Computed values

Q: What does r2SCAN give for substitutional F on the C site in 4H-SiC (#186) (4H, C(h) site, q = -1, F off-site after relaxation)?
A: The shortest F–Si distance among the neighbors of F and of its initial site is 1.64 Å, the F–Si bond-stretching force constant (closest Si atom among the neighbours of F and of its original site) is 19.5 eV/Å², the F–Si distance for the 2nd nearest Si atom among the neighbors of F and of its initial site is 2.38 Å, the F–Si bond-stretching force constant k (2nd closest Si among the neighbours of F and of its original site) is -0.9 eV/Å², the interatomic distance from F to its 3rd nearest Si among the neighbours of F and of its original site is 2.44 Å and the k_stretch(F–Si) for the 3rd closest Si to F among those adjacent to it or to its initial site is 0.9 eV/Å².